First-principles data

## MgZnGa6 intermetallic [No. 123], neutral Mg vacancy (VMg), pure-element reservoirs, 32-atom supercell
PET-MAD-S 1.6 (machine-learned potential) results
formation energy: 0.53 eV